Computed values

* WMoRe4C4 (20-23) in P-6m2, No. 187: DFT (r2SCAN) surface energy σ 3.77 J/m²
* Mg5Be7As8 in C2/m, No. 12: r2SCAN+rVV10 formation energy -0.46 eV/atom
* BaGa2TiO6 in R3, No. 146: DFT (r2SCAN) magnetic moment 0.00 μ_B/atom
* BaZn3O4 in P3121, No. 152: DFT (r2SCAN) formation energy -1.91 eV/atom